Cd₅OS₄ in P-4m2, #115 by an estimate of the branch point (r²SCAN+rVV10) → branch-point energy EBP above the valence-band edge 1.48 eV
lead titanate/KTa₀.₅Sb₀.₅O₃ heterostructure, strained to Sr₀.₅Pb₀.₅Hf₀.₅Ti₀.₅O₃ (001) by a dielectric-dependent hybrid + SOC → valence band offset of the first layer with respect to the second layer 1.53 eV, calculated band gap of the first layer 2.34 eV, calculated band gap of the second layer 4.82 eV
cadmium chloride (0001)/Ag₂ZnSiS₄(010) junction by r²SCAN+rVV10 → W_sep 0.227 J/m^2, closest atomic contact across the interface 3.35 Å, interface dipole -0.167 eV
Ta₂Ti₂O₉ on a gallium nitride substrate by r2SCAN (remark: a learned potential made the glass) → insulator density 5.25 g/cc, insulator ε∞ 4.21
zinc telluride (110) on top of zinc tin antimonide (110) by r²SCAN+rVV10 with HSE06 band edges → valence band offset of the film with respect to the substrate -0.749 eV, conduction band offset of the film with respect to the substrate 0.923 eV
trigonal germanium dioxide (10-10)/tribarium silicate (110) junction by r²SCAN+rVV10 → W_sep 2.92 J/m^2, closest atomic contact across the interface 1.73 Å, interface dipole 1.98 eV
I4/mmm In(101) on Fm-3m PbF2(110) by r²SCAN+rVV10 (remark: this method failed a lab check: work of separation) → W_sep 0.373 J/m^2
ytterbium(110) contact to cubic zinc sulfide (110) by r²SCAN+rVV10 with HSE06 band edges (remark: this method failed a lab check: a barrier's change between two metals on one substrate) → electron injection barrier 0.956 eV, hole injection barrier 2.45 eV
V₃Sn(100) contact to sodium hydride (100) by r²SCAN+rVV10 with HSE06 band edges (remark: this method failed a lab check: a barrier's change between two metals on one substrate) → electron injection barrier 1.94 eV, hole injection barrier 2.96 eV
FeAl₃Si₂(001)/barium orthoplumbate (001) junction by r²SCAN+rVV10 (remark: this method failed a lab check: work of separation) → W_sep 2.74 J/m^2
vanadium aluminum carbide (10-10)/tetragonal germanium dioxide (110) junction, lattice match 2 by r²SCAN+rVV10 → closest atomic contact across the interface 1.89 Å, interface dipole -1.25 eV
aluminum(100)/barium hexafluorogermanate (10-10) junction, lattice match 4 by r²SCAN+rVV10 (remark: this method failed a lab check: work of separation) → W_sep 0.214 J/m^2
ditantalum silicide in P6₂22, #180 by r2SCAN → G 131 GPa, Young's modulus E 329 GPa
magnesium antimonide (10-11) on top of lead bromide (001) by r²SCAN+rVV10 with HSE06 band edges → valence band offset of the film with respect to the substrate 3.13 eV, conduction band offset of the film with respect to the substrate 0.138 eV
single-layer gallium(II) sulfide on a tantalum nitride (100) electrode by r²SCAN+rVV10 with HSE06 band edges (remark: the sheet didn't stay whole; this method failed a lab check: a barrier's change between two contacts, against spectra) → electron injection barrier 0.717 eV, hole injection barrier 2.56 eV
cobalt digermanide (111)/sodium selenide (111) junction by r²SCAN+rVV10 (remark: this method failed a lab check: work of separation) → W_sep 0.545 J/m^2
trinickel diselenide (10-11)/zinc antimonate (100) junction by r²SCAN+rVV10 → closest atomic contact across the interface 1.88 Å, interface dipole -1.79 eV
CdI2 on BiOI by HSE06 with r²SCAN's spin-orbit shift → calculated band gap of the bottom layer 2.01 eV, calculated band gap of the top layer 3.12 eV
magnesium hydride (101) on top of MgO₂H₂(0001) by r²SCAN+rVV10 with HSE06 band edges → valence band offset of the film with respect to the substrate -0.538 eV, conduction band offset of the film with respect to the substrate -2.20 eV
(10-11) Ta₃CoB₅ surface in R32, #155, no spin by r2SCAN → E_surf 3.29 J/m^2
Pm-3m BaMoO3(111) on Pnma Ni3B(010) by r²SCAN+rVV10 → W_sep 3.10 J/m^2, closest atomic contact across the interface 1.89 Å, work function of the film minus that of the substrate -0.507 eV
YPt₂(111) contact to lithium antimonide (111) by r²SCAN+rVV10 with HSE06 band edges (remark: this method failed a lab check: a barrier's change between two metals on one substrate) → electron injection barrier 0.967 eV, hole injection barrier 0.0612 eV
amorphous SiO2/HfO2 with an oxide layer of 50% V and 50% Zr by r2SCAN (remark: a learned potential made the glass) → added stack thickness Δt 3.17 Å, formation energy per cation from the crystalline oxide 0.081 eV
Hg0.0625Cd0.9375S0.25Se0.75/MgSe on ZnTe(001) by HSE06 + SOC → conduction band offset of the second layer with respect to the first layer 1.35 eV, valence band offset of the first layer with respect to the second layer 0.667 eV, calculated band gap of the first layer 1.37 eV, calculated band gap of the second layer 3.39 eV